Calculated properties

HSE06 with spin–orbit coupling run on Mg4P6N12Se in I-43m, holes finished: Seebeck coefficient at 900 K and a carrier concentration of 1e+18 cm⁻³ = 845 μV K⁻¹, Seebeck coefficient at 900 K and a carrier concentration of 1e+19 cm⁻³ = 647 μV K⁻¹, Seebeck coefficient at 900 K and a carrier concentration of 1e+20 cm⁻³ = 449 μV K⁻¹, Seebeck coefficient at 900 K and a carrier concentration of 1e+21 cm⁻³ = 254 μV K⁻¹
HSE06 with spin–orbit coupling run on berlinite (AlPO₄), mobile electrons finished: Seebeck coefficient at 900 K and a carrier concentration of 1e+18 cm⁻³ = -549 μV K⁻¹, Seebeck coefficient at 900 K and a carrier concentration of 1e+19 cm⁻³ = -352 μV K⁻¹, Seebeck coefficient at 900 K and a carrier concentration of 1e+20 cm⁻³ = -167 μV K⁻¹
GGA-PBEsol run on Co3Ga2Ge in Cmmm finished: resistivity ρ_a at T = 300 K = 11 μΩ-cm, electrical resistivity along the b axis at 300 K = 12 μΩ-cm, c-axis resistivity at 300 K = 11 μΩ-cm
r2SCAN+U run on Ni2V2O7 in P21/c finished: average vibrational frequency of the nickel atoms = 217 cm-1, average vibrational frequency of the vanadium atoms = 408 cm-1, average vibrational frequency of the oxygen atoms = 455 cm-1
HSE06 with spin–orbit coupling run on InGaF₆ in R3̄, mobile electrons finished: Seebeck coefficient at 600 K and a carrier concentration of 1e+18 cm⁻³ = -496 μV K⁻¹, Seebeck coefficient at 600 K and a carrier concentration of 1e+19 cm⁻³ = -300 μV K⁻¹, Seebeck coefficient at 600 K and a carrier concentration of 1e+20 cm⁻³ = -126 μV K⁻¹
r2SCAN+U run on alpha-Co₂P₂O₇, at a temperature of 300 K finished: phononic part of the thermal conductivity for heat flow along the crystallographic a axis = 4.0 W m⁻¹ K⁻¹, κ_L,b = 3.2 W m⁻¹ K⁻¹, c-axis lattice thermal conductivity = 3.9 W m⁻¹ K⁻¹
r²SCAN run on BaMg₃(P₂O₇)₂ in P2₁/c finished: root-mean-square displacement of Ba along one axis at 298 K = 0.088 Å, root-mean-square displacement of Mg along one axis at 298 K = 0.079 Å, root-mean-square displacement of P along one axis at 298 K = 0.066 Å, root-mean-square displacement of O along one axis at 298 K = 0.086 Å
r2SCAN and r2SCAN+rVV10 run on Ca3Mg2Cu2Sb4 in P-3m1 finished: highest polar LO phonon frequency = 266 cm-1
r²SCAN run on NbB2 in I41/amd finished: electron-phonon resistivity at 300 K = 9 μΩ-cm; vs lab value: NbB2 (AlB2 type, P6/mmm): resistivity = 32 μΩ cm (298 K)
r²SCAN run on TaO in Pm3̄m finished: root-mean-square displacement of Ta along one axis at 298 K = 0.051 Å, root-mean-square displacement of O along one axis at 298 K = 0.064 Å
r2SCAN and HSE06 run on GdTa7O19 in P-6c2 finished: highest polar LO phonon frequency = 1001 cm-1
r²SCAN run on NaLiSe in Pnma finished: vib. free energy (50 K) = 36 meV atom⁻¹, vib. free energy (100 K) = 33 meV atom⁻¹, vib. free energy (200 K) = 16 meV atom⁻¹, vib. free energy (298 K) = -11 meV atom⁻¹, vib. free energy (600 K) = -137 meV atom⁻¹, vib. free energy (1000 K) = -362 meV atom⁻¹
r2SCAN and r2SCAN+rVV10 run on BaAg₂SiSe₂S₂ in C2 (remark: signs depend on the cell's orientation) finished: Pockels tensor component r22 = -0.97 pm/V, Pockels tensor component r52 = 0.17 pm/V
r²SCAN run on Ba3LaInO6 in R-3c, at 600 K finished: phononic part of the thermal conductivity for heat flow along the crystallographic a axis = 1.5 W m⁻¹ K⁻¹, κ_L,b = 1.5 W m⁻¹ K⁻¹, c-axis lattice thermal conductivity = 2.6 W m⁻¹ K⁻¹
r²SCAN run on BaO₂ in Pnma finished: root-mean-square displacement of Ba along one axis at 0 K = 0.037 Å, root-mean-square displacement of O along one axis at 0 K = 0.069 Å
r2SCAN with spin–orbit coupling run on TlNdS₂ in R3̄m, mobile electrons finished: highest power factor normalised by the relaxation time at 300 K = 26 ×10¹⁰ W/(m K² s), highest power factor normalised by the relaxation time at 600 K = 53 ×10¹⁰ W/(m K² s), highest power factor normalised by the relaxation time at 900 K = 82 ×10¹⁰ W/(m K² s)
r2SCAN+rVV10 and r2SCAN run on PbIBr in Pnma finished: Fröhlich coupling constant α for holes = 3.30, binding energy E_pol of a hole polaron = 48 meV, hole polaron effective mass = 1.4 m0, average LO phonon energy = 14 meV
r²SCAN run on Bi₂CuPtO₆ in P2₁/c finished: vib. free energy (50 K) = 56 meV atom⁻¹, vib. free energy (100 K) = 54 meV atom⁻¹, vib. free energy (200 K) = 41 meV atom⁻¹, vib. free energy (298 K) = 20 meV atom⁻¹, vib. free energy (600 K) = -81 meV atom⁻¹, vib. free energy (1000 K) = -272 meV atom⁻¹
PBEsol with spin–orbit coupling run on SrMg₂Au in Cmcm finished: temperature coefficient of resistivity at 300 K = 0.35 % per K, resistivity ρ at T = 77 K = 4.5 μΩ-cm, 8 nm wire resistivity at 300 K along the best of three axes = 29 μΩ-cm, 300 K current-weighted mean free path of conduction electrons = 9.1 nm, Drude scattering time τ at 300 K = 15 fs, κ_el at 300 K from the Wiedemann–Franz relation = 30 W m⁻¹ K⁻¹
r2SCAN with spin–orbit coupling run on BiRhO₃ in Pnma (remark: The undoped crystal's own electrons and holes change the coefficient by 10 μV/K or more up to 10¹⁹ per cm³ at 600 K and up to 10²⁰ at 900 K, and the second set's often at heavier doping and lower temperature too. Those values, of which some even have their sign reversed, hang on the gap, and on giving electrons and holes the same relaxation time. r2SCAN usually makes a gap too narrow. HSE06 gives these bands a gap of 1.65 eV) finished: intrinsic Seebeck coefficient at 300 K = 66 μV K⁻¹, intrinsic Seebeck coefficient at 600 K = -26 μV K⁻¹, intrinsic Seebeck coefficient at 900 K = -68 μV K⁻¹
r²SCAN run on BaLa₂MnN₄ in Cmcm (remark: has imaginary modes) finished: minimum phonon frequency (negative if imaginary) = -35 cm-1, upper limit of the phonon spectrum = 693 cm-1
r²SCAN run on Zr2Ni2AlSb in I-42d, at 600 K finished: lattice thermal conductivity along the a axis within a single 100 nm grain = 4.4 W m⁻¹ K⁻¹, phonon thermal conductivity in the b direction inside one 100 nm grain = 4.4 W m⁻¹ K⁻¹, single-grain lattice thermal conductivity κ_l (c axis, 100 nm grain) = 4.0 W m⁻¹ K⁻¹
r2SCAN+U and HSE06 run on VO2 in C2/c finished: electronic dielectric constant = 5.55, ionic permittivity = 24.5, refractive index = 2.36, Δn = 0.090, reflectance in the transparent region below the gap = 0.163, clamped-ion polarisability = 4.88 Å³ per formula unit; vs lab value: VO2 (P21/c): electronic permittivity = 9.7, refractive index = 2.51 (at 630 nm)
r²SCAN run on LaNi₂B₂C in I4/mmm finished: intraband plasma frequency Ω_p = 4.6 eV, rms Fermi velocity = 0.52 ×10⁶ m/s, total DOS at the Fermi level (both spins) = 0.35 per eV per atom, electron-phonon interaction constant λ_el-ph = 0.32, transport electron-phonon coupling constant = 0.36, phonon energy at which the cumulative transport electron-phonon coupling reaches half its total = 20 meV